First-principles data

SrNiGe<sub>2</sub> (Cmcm, #63), (001) facet, 8.3-Å-thick slab by N12 (remark: doubtful: it includes the strain energy of another functional's geometry) -> surface energy γ 0.98 J/m^2
Cd<sub>3</sub>Zn<sub>2</sub>S<sub>2</sub>Te<sub>3</sub> (R3m, #160), (11-20) facet, 4.3-Å-thick slab by DFT (LDA) (remark: doubtful: it includes the strain energy of another functional's geometry) -> surface energy γ 0.26 J/m^2